Computed values

When the (100) surface of ZrSnO4 [I-4m2] (9.9 Å film) is calculated with HSE, the calculated E<sub>gap</sub> is 4.0 eV.

When cubic TiTcCoSn [F-43m] is calculated with r²SCAN, the a-axis lattice constant is 6.182 Å, the crystallographic density D<sub>x</sub> is 9.092 g/cc, the mean nearest-neighbour distance is 2.677 Å and the shortest interatomic distance d<sub>min</sub> is 2.677 Å.

We ran LDA on hexagonal ordered In<sub>0.5</sub>Ga<sub>0.5</sub>Se [P-6m2] and found that its calculated largest gap near E<sub>F</sub> is 0.260 eV and its calculated highest occupied to lowest unoccupied eigenvalue gap is 0.260 eV.

When a neutral Na vacancy in NaMnO4 [P21/c] (24-atom cell) is calculated with HSE (remark: doubtful), the calculated largest gap near E<sub>F</sub> is 1.510 eV.

When a neutral P vacancy (site 1 of 3) in trigonal Ga<sub>6</sub>N<sub>2</sub>P<sub>3</sub>As [P3m1] (36-atom supercell) is calculated with HSEsol (remark: doubtful: the moment doesn't fit the electron count, so bands are partly filled on this k-mesh), the calculated highest occupied to lowest unoccupied eigenvalue gap is 0.000 eV, the total magnetization of the cell is 1.5 μ_B and the maximum local spin moment is 0.256 μ_B.

We ran GGA-PBEsol on hexagonal Ba<sub>4</sub>PdCuZn<sub>2</sub> [P-6m2] and found that its calculated E<sub>gap</sub> is 0.0 eV.

We ran r²SCAN on neutral antisite Cd on the Hg sublattice (next to 4 S) in orthorhombic Cd<sub>5</sub>Hg<sub>2</sub>S<sub>6</sub>Se [Imm2] (28-atom host supercell, chemical potentials taken from the elemental phases) and found that its defect formation enthalpy ΔH<sub>f</sub> is -1.2 eV.

We ran GGA-PBEsol on a (100)-oriented orthorhombic NpAl<sub>4</sub> surface [Imma] (8.8 Å slab) (remark: not the ground state) and found that its mean nearest-neighbour distance is 2.766 Å, its film thickness (nucleus to nucleus) is 6.846 Å and its shortest interatomic distance d<sub>min</sub> is 2.605 Å.

We ran PET-OMat-S+D3(BJ) (machine-learned potential) on tetragonal Cs<sub>2</sub>AgAuCl<sub>2</sub>Br<sub>4</sub> [I4/mmm] and found that its Voigt–Reuss–Hill shear modulus is 5.61 GPa, its E<sub>Hill</sub> is 15.10 GPa, its stiffness matrix element C11 is 26.03 GPa, its stiffness matrix element C12 is 21.90 GPa, its stiffness matrix element C13 is 7.00 GPa and its stiffness matrix element C33 is 25.61 GPa.

We ran TPSS on a free-standing 2D crystal of monoclinic ordered Sb<sub>2</sub>S<sub>1.5</sub>Te<sub>1.5</sub> [P2/m] (number of layers: 3) and found that its ionisation energy is 4.9 eV.

We ran r²SCAN on Pd replacing Al in AlN (on 1 of 36 sublattice sites) and found that its total magnetization of the cell is 3 μ_B and its maximum local spin moment is 1.180 μ_B.

We ran HSEsol on a free-standing 2D crystal of trigonal TiP<sub>2</sub>O<sub>6</sub>F<sub>2</sub> [P-3] (number of layers: 2) and found that its ionisation energy is 9.6 eV.

When Na3AsS4 [Pmn21] is calculated with r²SCAN, the crystallographic density D<sub>x</sub> is 2.103 g/cc, the mean nearest-neighbour distance is 2.370 Å, the a-axis lattice constant is 8.590 Å, the b lattice parameter is 7.395 Å, the lattice parameter c is 6.765 Å and the mean separation ⟨d⟩ between sodium and its 4 closest neighbors is 2.769 Å.

We ran r²SCAN on triclinic ordered Cd<sub>0.5</sub>Hg<sub>0.5</sub>C<sub>2</sub>N<sub>2</sub>S<sub>2</sub> [P1] and found that its a-axis lattice constant is 4.240 Å, its b lattice parameter is 8.489 Å and its lattice parameter c is 8.489 Å.

We ran r2SCAN+D3(BJ)-ATM on pyrite-type RhO<sub>2</sub> and found that its V/N is 9 Å³ per atom.

When a neutral Sn vacancy in hexagonal YRh<sub>2</sub>Sn [P6<sub>3</sub>/mmc] (32-atom host supercell, chemical potentials taken from the elemental phases) is calculated with HSE (remark: doubtful: it includes the strain energy of another functional's geometry), the defect formation enthalpy ΔH<sub>f</sub> is 3.8 eV.

As measured, undoped CdSe0.4Te0.6 (alloy) has a band gap of 1.32 eV (minimum of gap versus composition). When a neutral Te vacancy (site 2 of 2) in orthorhombic ordered CdSe<sub>0.4</sub>Te<sub>0.6</sub> [Imm2] (30-atom supercell) is calculated with HSE, the calculated largest gap near E<sub>F</sub> is 1.645 eV and the calculated highest occupied to lowest unoccupied eigenvalue gap is 1.645 eV.

When a (001)-oriented orthorhombic Pd<sub>8</sub>GaGe<sub>2</sub> surface [Immm] (17.4 Å slab) is calculated with HSE (remark: doubtful: it includes the strain energy of another functional's geometry), the surface energy σ is 1.3 J m⁻².

We ran GGA-PBEsol on a (11-20)-oriented rhombohedral Rh<sub>3</sub>Co<sub>4</sub> surface [R-3m] (5.2 Å slab) and found that its net magnetic moment μ is 1.5 μ_B/atom.

We ran LDA on a (11-20)-oriented hexagonal ordered AlP<sub>0.5</sub>As<sub>0.5</sub> surface [P-6m2] (7.3 Å slab) (remark: doubtful) and found that its vacuum work function is 5.7 eV.

When Sb replacing Ir in hexagonal IrAl<sub>3</sub> [P6<sub>3</sub>/mmc] (Sb doping level: 5.56%) is calculated with HSE, the DOS within ~0.4 eV of E<sub>F</sub> is 0.192 states/eV per atom.

We ran r²SCAN on the neutral Co self-interstitial in rhombohedral Ta<sub>2</sub>Co<sub>3</sub>Au<sub>2</sub> [R-3m] (28-atom supercell) and found that its maximum host-atom displacement Δr<sub>max</sub> is 0.145 Å.

When a (11-20)-oriented hexagonal NaO surface [P6<sub>3</sub>/mmc] (5.5 Å slab) is calculated with TASK (remark: doubtful: the result may have an error that comes from the set-up or the analysis), the calculated smallest direct gap is 2.814 eV.

We ran WC on Cu replacing Ga in trigonal LaGaGe [P3m1] (on 1 of 8 sublattice sites) (remark: doubtful: it includes the strain energy of another functional's geometry) and found that its energy of substitution is 0.2 eV.